Simulation summary

* clean Cu(111), Cl atom (in BCl2; bonded to B, and to Cu of the surface) of the adsorbed product of the step BCl3 → BCl2* + Cl*, adsorption density 1.14 nm⁻²: r²SCAN ΔSCF on r²SCAN+rVV10 geometries (remark: not checked against measurements; the product may have lower forms) core-level Cl 2p3/2 binding-energy shift (relative to Cl bonded to B in gaseous BCl3, after adding the adsorbate-free surface's work function) -2.93 eV, initial-state part of the Cl 2p3/2 shift (relative to Cl bonded to B in gaseous BCl3, after adding the adsorbate-free surface's work function) 0.00 eV, final-state (screening) part of the Cl 2p3/2 shift (relative to Cl bonded to B in gaseous BCl3, after adding the adsorbate-free surface's work function) -2.93 eV